Simulation summary

Compound & Symmetry & Case & Functional & Remark & Result \\
\hline
reaction Ru(MeCp)* + O* → Ru* + cyclo[C(CH3)(O)CHCHCHCH]* on Ru(0001) & - & - & harmonic transition-state theory on rev-vdW-DF2 & this method missed its lab check on barriers; only an estimate, as no saddle converged & log10 of the forward rate coefficient in s⁻¹ per surface site at 200 °C, for unit coverages of the reactants -5.7; log10 of the forward rate coefficient in s⁻¹ per surface site at 300 °C, for unit coverages of the reactants -2.8; log10 of the forward rate coefficient in s⁻¹ per surface site at 400 °C, for unit coverages of the reactants -0.7; log10 of the reverse reaction rate per site in s⁻¹ at unit coverages and 300 °C 11.0 \\
low-density non-crystalline SiO$_2$ & - & one Cl2 molecule & transition-state theory on r²SCAN on r²SCAN+rVV10 geometries & not checked against measurements; the glass is a bond-switching model; uncertain by an order of magnitude or more; a real film may be far more permeable & 5-cell median of log₁₀ permeability at 200 °C in the dilute limit, with permeability in mol·m/(m²·s·Pa) -18.4; 5-cell median of log₁₀ permeability at 400 °C in the dilute limit, with permeability in mol·m/(m²·s·Pa) -17.3; 5-cell median of log₁₀ permeability at 900 °C in the dilute limit, with permeability in mol·m/(m²·s·Pa) -16.1 \\
amorphous InGaZnO4 of low density (4.75 g/cm³) & - & O atom (neighbours Ga at 1.91 Å (which has 4 O), Zn at 2.07 Å (4 O), Zn at 2.09 Å (4 O), Zn at 2.12 Å (4 O)), defect-free, quenched sample 1, 1 eV broadening, energy scale calibrated to ZnO's measured peak & r²SCAN with half a core hole & not checked against measurements; a learned potential made the glass & O K-edge absorption intensity at the top of peak 1 of 3 (as a cross section) 1.17 Mb; O K-edge absorption cross section at the 2nd of 3 peaks 0.98 Mb; O K-edge XANES peak cross-section (peak 3 of 3) 0.94 Mb \\
H–Si(100)(2×1) with one Si–H bond per dimer atom & - & band of the Si-H stretch of SiH bonded to three Si (one mode per cell) at the reacting site after the step Si-H* + SiMe3Cl → Si-SiMe3* + HCl, 1.2 nm² cell & DFT-PBEsol & the product may have lower forms & average bond length for the stretching mode 1.506 angstrom \\
the reaction Ni(CH2CHCH2)2* → Ni(CH2CHCH2)* + CH2CHCH2* on Al/Ni-terminated NiAl(110) & - & - & optB88-vdW//rev-vdW-DF2 & the same calculation in rev-vdW-DF2 missed its lab check & activation barrier relative to the adsorbed reactant 0.04 eV; apparent activation energy relative to the gas-phase reactant -0.96 eV \\
HCOOH adsorbed on amorphous Si$_3$N$_4$ with 4.3 NH$_2$ and 4.3 NH per nm² & - & coverage 0.86 per nm², intact & r²SCAN+rVV10 & one small patch, and a learned potential made the glass; the surface is metastable, as it has a lower form & Q$_{Bader}$(adsorbate), net -0.11 e; vacuum level shift upon adsorption 0.56 eV \\
monoclinic hafnia & P2$_1$/c & N interstitial (N$_{i}$), net spin 1 μB at charge 0 and 0 μB at charge -1 & DD-r²SCAN + one-dimensional multiphonon theory with HSE06 coupling & the host also self-traps holes; other routes probably dominate; near or past the s-wave limit, so it only shows fast capture; depends on where the coupling is taken; such values missed their lab check badly, and real capture can be far faster & σ$_p$ (direct multiphonon, 300 K, q = -1) 2.4e-18 cm² \\
amorphous In-Zn oxide (In:Zn = 1:3) & - & O atom (bonded to 1 In and 3 Zn at 1.93 to 2.12 Å), defect-free, quenched sample 4 & HSE06 on r²SCAN geometries & such values missed their lab check; a learned potential made the glass & ¹⁷O NMR quadrupolar coupling parameter C_Q -1.97 MHz \\
cubic Mo (molybdenum) & Im-3m & substitutional Mn (MnMo) & DFT-r2SCAN & it's magnetic in only some functionals & relaxation volume in a 216-site supercell -1.7 Å^3; nearest defect atom–Mo distance 2.75 angstrom; net atomic charge of the Mn defect atom from Bader analysis 0.26 e; local magnetic moment of the Mn defect atom, positive when parallel to the cell's total moment 3.36 Bohr magnetons \\